Crystal  Space group  measured  Theory  Remark  B<sub>0</sub> [GPa]
Al<sub>2</sub>C<sub>2</sub>HfTi<sub>3</sub>  #156  -  GGA-PBEsol  -  143
AgMgY<sub>4</sub>  #123  -  GGA-PBEsol  -  48
AuRuZn<sub>2</sub>  #123  -  GGA-PBEsol  -  182
stishovite (SiO2)  P42/mnm  bulk modulus = 316 GPa (stishovite (rutile structure), 298 K, adiabatic)  r²SCAN  -  312
AlAsN<sub>2</sub>Ti<sub>4</sub>  #187  -  PET-MAD-S 1.6 (machine-learned potential)  -  160
TiNbNi  I4mm  -  GGA-PBEsol  -  177
GeMg<sub>2</sub>O<sub>8</sub>Sn<sub>2</sub>  #5  -  SevenNet-l3i5 (machine-learned potential)  -  122
CuMgP  #186  -  LDA  -  103
C<sub>2</sub>NbTaV<sub>2</sub>  #156  -  GGA-PBEsol  -  240
SSb<sub>6</sub>Se<sub>2</sub>Zn<sub>3</sub>  #8  -  rVV10  doubtful: it relaxed to a cell whose proportions differ from the given one's by over 8%  33
Ba2Zn3CdO6  C2  -  MACE-MPA-0 (machine-learned potential)  -  86
FrK2I2Cl  Cm, No. 8  -  GGA-PBEsol  -  12
Cs<sub>4</sub>LiNa<sub>3</sub>Se<sub>4</sub>  #121  -  PET-OMAD-S+D3(BJ) (machine-learned potential)  -  24
F<sub>6</sub>LiNaSn<sub>2</sub>  #146  -  PET-MAD-S 1.6 (machine-learned potential)  -  20
Ta4RhAu3  I4/mmm  -  PET-OMat-S (machine-learned potential)  -  200
MgTiF6  Fm-3m  -  LDA  -  98